Computed values

silver monobromide, 2D sheet by r²SCAN -> calculated lowest direct bandgap 2.234 eV
GeSiCSn (R3m), -1% uniaxial strain along [0001] by rSCAN -> average DOS within approximately ±0.2 eV of the Fermi level 0.022 states/eV per atom
triclinic NaHZnP2O7 (P-1) by GGA-PBE -> conduction-band effective mass 0.48 m_0
rhombohedral gallium(III) fluoride (R-3c) by PET-OMat-S+D3(BJ) (machine-learned potential) -> C44 60.85 GPa, Poisson's ratio (Hill) 0.123, longitudinal wave speed cL in a polycrystal 4.751 km/s, shear sound speed (polycrystalline) 3.115 km/s, θD from elastic constants 444.7 K
rutile magnesium difluoride, uniaxial strain ∥ [100]: -3% by WC -> lowest zone-center optical phonon frequency (negative if imaginary) 67.22 cm-1
rhombohedral GaAlAsSb (R3m), [0001], [1-100] shear strain component = +4.5% by GGA-PBE -> energy relative to the unstrained structure 4.761 meV/atom, shear component of the stress tensor 1.240 GPa
VSeTe, 2D sheet, +0.75% in-plane uniaxial strain perpendicular to the shortest lattice vector by LDA -> net magnetization 0.2 Bohr magnetons per atom
orthorhombic Fe4TeSeO12 (Cmmm) by GGA-PBEsol -> calculated band gap 0.0 eV